Al3Hf [I4/mmm, no. 139], Al on Hf's site paired with one Hf vacancy, D0₂₂ phase by r2SCAN (remark: not checked against measurements; its lowest form is 2 × Hf vacancy plus Al interstitial) → migration volume (in the basal plane) -1.3 Å³, Vineyard attempt frequency (in the basal plane) 200 THz, magnitude of the saddle's imaginary frequency (in the basal plane) 2.1 THz
Al5Mo [R-3c, no. 167], aluminum self-interstitial by r2SCAN (remark: not checked against measurements) → migration volume (in the basal plane) 0.8 Å³, Vineyard attempt frequency (in the basal plane) 2.4 THz, magnitude of the saddle's imaginary frequency (in the basal plane) 1.8 THz
lutetium monosilicide [Cmcm, no. 63], Lu-Si divacancy by r2SCAN (remark: not checked against measurements; a lower path may exist) → migration volume (along b) 5.0 Å³, Vineyard attempt frequency (along b) 4.8 THz, magnitude of the saddle's imaginary frequency (along b) 1.5 THz
titanium trialuminide [I4/mmm, no. 139], aluminum self-interstitial, D0₂₂ phase by r2SCAN (remark: not checked against measurements) → migration volume (in the basal plane) 3.2 Å³, Vineyard attempt frequency (in the basal plane) 3.9 THz, magnitude of the saddle's imaginary frequency (in the basal plane) 3.8 THz
RhSi [Pnma], Si on Rh's site paired with one Rh vacancy by r2SCAN (remark: not checked against measurements; a lower path may exist) → migration volume (along b) 8.7 Å³, Vineyard attempt frequency (along b) 0.75 THz, magnitude of the saddle's imaginary frequency (along b) 2.6 THz
Al2Ti [Cmmm, no. 65], titanium vacancy, a < b setting by r2SCAN (remark: not checked against measurements; a lower path may exist; uses lower magnetic states in which it wasn't relaxed) → migration volume (along c) 6.6 Å³, Vineyard attempt frequency (along c) 120 THz, magnitude of the saddle's imaginary frequency (along c) 3.7 THz
Rh2Si [Pnma, no. 62], rhodium vacancy by r2SCAN (remark: not checked against measurements) → migration volume (along b) 0.5 Å³, Vineyard attempt frequency (along b) 12 THz, magnitude of the saddle's imaginary frequency (along b) 2.2 THz
CuAl2 [I4/mcm], Cu vacancy by r2SCAN (remark: not checked against measurements) → migration volume (along c) 1.3 Å³, Vineyard attempt frequency (along c) 24 THz, magnitude of the saddle's imaginary frequency (along c) 3.3 THz
dinickel silicide [Pnma, no. 62], silicon vacancy by r2SCAN (remark: not checked against measurements; a lower path may exist) → migration volume (along c) 3.0 Å³, Vineyard attempt frequency (along c) 19 THz, magnitude of the saddle's imaginary frequency (along c) 3.6 THz
ZrAl [Cmcm, no. 63], zirconium vacancy by r2SCAN (remark: not checked against measurements; its lowest form is Al vacancy plus Al on Zr's site; uses lower magnetic states in which it wasn't relaxed) → migration volume (along b) -0.6 Å³, Vineyard attempt frequency (along b) 21 THz, magnitude of the saddle's imaginary frequency (along b) 2.7 THz
Ni2Al3 [P-3m1, no. 164], Ni on Al's site paired with one Al vacancy by r2SCAN (remark: not checked against measurements; its lowest form is Ni vacancy plus 2 × Ni on Al's site; a lower path may exist) → migration volume (along c) 6.8 Å³, Vineyard attempt frequency (along c) 0.96 THz, magnitude of the saddle's imaginary frequency (along c) 3.9 THz
Ni5Al3 [Cmmm, no. 65], Al on Ni's site paired with one Ni vacancy, a < b setting by r2SCAN (remark: not checked against measurements; a lower path may exist) → migration volume (along b) 4.1 Å³, Vineyard attempt frequency (along b) 20 THz, magnitude of the saddle's imaginary frequency (along b) 3.9 THz